Computed values

formula & functional & remark & result \\
\hline
non-crystalline Hf–Nb–Sc–Zr–O (20.2 at.% Hf, 7.5 at.% Nb, 3.3 at.% Sc, 1.6 at.% Zr and 67.4 at.% O) & r2SCAN+rVV10 & a learned potential made the glass; this method failed its lab check; its conductivities tend to be low & vibrational thermal conductivity at 600 K in the Allen–Feldman model 0.996 W/m-K \\
non-crystalline InGeSe (atomic ratio In:Ge:Se = 18:28:54) & r2SCAN+rVV10 & a learned potential made the glass; this method failed its lab check; its conductivities tend to be low & vibrational thermal conductivity at 100 K in the Allen–Feldman model 0.179 W/m-K; vibrational thermal conductivity at 150 K in the Allen–Feldman model 0.194 W/m-K; vibrational thermal conductivity at 200 K in the Allen–Feldman model 0.200 W/m-K; vibrational thermal conductivity at 250 K in the Allen–Feldman model 0.202 W/m-K; vibrational thermal conductivity at 400 K in the Allen–Feldman model 0.206 W/m-K; vibrational thermal conductivity at 500 K in the Allen–Feldman model 0.207 W/m-K \\
non-crystalline GeAsSbSe (atomic ratio Ge:As:Sb:Se = 26:5:13:56) & r2SCAN+rVV10 & a learned potential made the glass; this method failed its lab check; its conductivities tend to be low & vibrational thermal conductivity at 600 K in the Allen–Feldman model 0.159 W/m-K \\
non-crystalline Ta–La–Hf–O (11.6 at.% Ta, 11.3 at.% La, 10.3 at.% Hf and 66.7 at.% O) & r2SCAN+rVV10 & a learned potential made the glass; this method failed its lab check; its conductivities tend to be low & vibrational thermal conductivity at 100 K in the Allen–Feldman model 0.370 W/m-K; vibrational thermal conductivity at 150 K in the Allen–Feldman model 0.495 W/m-K; vibrational thermal conductivity at 200 K in the Allen–Feldman model 0.586 W/m-K; vibrational thermal conductivity at 250 K in the Allen–Feldman model 0.653 W/m-K; vibrational thermal conductivity at 400 K in the Allen–Feldman model 0.761 W/m-K; vibrational thermal conductivity at 500 K in the Allen–Feldman model 0.794 W/m-K \\
non-crystalline Ta–Ge–Ti–O (16 at.% Ta, 8 at.% Ge, 6.7 at.% Ti and 69.3 at.% O) & r2SCAN+rVV10 & a learned potential made the glass; this method failed its lab check; its conductivities tend to be low & vibrational thermal conductivity at 100 K in the Allen–Feldman model 0.362 W/m-K; vibrational thermal conductivity at 150 K in the Allen–Feldman model 0.489 W/m-K; vibrational thermal conductivity at 200 K in the Allen–Feldman model 0.580 W/m-K; vibrational thermal conductivity at 250 K in the Allen–Feldman model 0.646 W/m-K; vibrational thermal conductivity at 400 K in the Allen–Feldman model 0.764 W/m-K; vibrational thermal conductivity at 500 K in the Allen–Feldman model 0.804 W/m-K \\
non-crystalline La–Al–O–N (24.8 at.% La, 15.8 at.% Al, 56.4 at.% O and 3 at.% N) & r2SCAN+rVV10 & a learned potential made the glass; this method failed its lab check; its conductivities tend to be low & vibrational thermal conductivity at 100 K in the Allen–Feldman model 0.399 W/m-K; vibrational thermal conductivity at 150 K in the Allen–Feldman model 0.541 W/m-K; vibrational thermal conductivity at 200 K in the Allen–Feldman model 0.638 W/m-K; vibrational thermal conductivity at 250 K in the Allen–Feldman model 0.704 W/m-K; vibrational thermal conductivity at 400 K in the Allen–Feldman model 0.804 W/m-K; vibrational thermal conductivity at 500 K in the Allen–Feldman model 0.834 W/m-K \\
amorphous Ge31Te37Se32 & r2SCAN+rVV10 & a learned potential made the glass; this method failed its lab check; its conductivities tend to be low & vibrational thermal conductivity at 600 K in the Allen–Feldman model 0.133 W/m-K \\
non-crystalline AsS (atomic ratio As:S = 43:57) & r2SCAN+rVV10 & a learned potential made the glass; this method failed its lab check; its conductivities tend to be low & vibrational thermal conductivity at 100 K in the Allen–Feldman model 0.151 W/m-K; vibrational thermal conductivity at 150 K in the Allen–Feldman model 0.169 W/m-K; vibrational thermal conductivity at 200 K in the Allen–Feldman model 0.178 W/m-K; vibrational thermal conductivity at 250 K in the Allen–Feldman model 0.184 W/m-K; vibrational thermal conductivity at 400 K in the Allen–Feldman model 0.191 W/m-K; vibrational thermal conductivity at 500 K in the Allen–Feldman model 0.192 W/m-K \\
non-crystalline Hf–Al–O (23.6 at.% Hf, 11.6 at.% Al and 64.7 at.% O) & r2SCAN+rVV10 & a learned potential made the glass; this method failed its lab check; its conductivities tend to be low & vibrational thermal conductivity at 100 K in the Allen–Feldman model 0.381 W/m-K; vibrational thermal conductivity at 150 K in the Allen–Feldman model 0.545 W/m-K; vibrational thermal conductivity at 200 K in the Allen–Feldman model 0.677 W/m-K; vibrational thermal conductivity at 250 K in the Allen–Feldman model 0.776 W/m-K; vibrational thermal conductivity at 400 K in the Allen–Feldman model 0.942 W/m-K; vibrational thermal conductivity at 500 K in the Allen–Feldman model 0.996 W/m-K \\
non-crystalline Si–P–Ca–Y–O (22.2 at.% Si, 5.1 at.% P, 3.4 at.% Ca, 3.4 at.% Y and 65.8 at.% O) & r2SCAN+rVV10 & a learned potential made the glass; this method failed its lab check; its conductivities tend to be low & vibrational thermal conductivity at 100 K in the Allen–Feldman model 0.407 W/m-K; vibrational thermal conductivity at 150 K in the Allen–Feldman model 0.542 W/m-K; vibrational thermal conductivity at 200 K in the Allen–Feldman model 0.634 W/m-K; vibrational thermal conductivity at 250 K in the Allen–Feldman model 0.700 W/m-K; vibrational thermal conductivity at 400 K in the Allen–Feldman model 0.820 W/m-K; vibrational thermal conductivity at 500 K in the Allen–Feldman model 0.865 W/m-K \\
non-crystalline In–Mg–Sn–O (28.6 at.% In, 8.2 at.% Mg, 4.1 at.% Sn and 59.2 at.% O) & r2SCAN+rVV10 & a learned potential made the glass; this method failed its lab check; its conductivities tend to be low & vibrational thermal conductivity at 600 K in the Allen–Feldman model 0.863 W/m-K \\
non-crystalline Si–Al–O (21.1 at.% Si, 14.7 at.% Al and 64.2 at.% O) & r2SCAN+rVV10 & a learned potential made the glass; this method failed its lab check; its conductivities tend to be low & vibrational thermal conductivity at 600 K in the Allen–Feldman model 1.13 W/m-K \\
non-crystalline Zr–Y–O (27.9 at.% Zr, 6.5 at.% Y and 65.6 at.% O) & r2SCAN+rVV10 & a learned potential made the glass; this method failed its lab check; its conductivities tend to be low & vibrational thermal conductivity at 600 K in the Allen–Feldman model 1.17 W/m-K \\
non-crystalline Si–Al–Sr–Li–O (23.7 at.% Si, 5.6 at.% Al, 4.5 at.% Sr, 3.8 at.% Li and 62.3 at.% O) & r2SCAN+rVV10 & a learned potential made the glass; this method failed its lab check; its conductivities tend to be low & vibrational thermal conductivity at 100 K in the Allen–Feldman model 0.413 W/m-K; vibrational thermal conductivity at 150 K in the Allen–Feldman model 0.568 W/m-K; vibrational thermal conductivity at 200 K in the Allen–Feldman model 0.675 W/m-K; vibrational thermal conductivity at 250 K in the Allen–Feldman model 0.753 W/m-K; vibrational thermal conductivity at 400 K in the Allen–Feldman model 0.891 W/m-K; vibrational thermal conductivity at 500 K in the Allen–Feldman model 0.941 W/m-K \\
amorphous B74N26 at 3.061 g/cm³ & r2SCAN+rVV10 & a learned potential made the glass; the glass is under strong stress; this method failed its lab check; its conductivities tend to be low & vibrational thermal conductivity at 600 K in the Allen–Feldman model 3.26 W/m-K \\
amorphous B65Al35 oxide & r2SCAN+rVV10 & a learned potential made the glass; this method failed its lab check; its conductivities tend to be low & vibrational thermal conductivity at 100 K in the Allen–Feldman model 0.342 W/m-K; vibrational thermal conductivity at 150 K in the Allen–Feldman model 0.479 W/m-K; vibrational thermal conductivity at 200 K in the Allen–Feldman model 0.585 W/m-K; vibrational thermal conductivity at 250 K in the Allen–Feldman model 0.667 W/m-K; vibrational thermal conductivity at 400 K in the Allen–Feldman model 0.827 W/m-K; vibrational thermal conductivity at 500 K in the Allen–Feldman model 0.892 W/m-K \\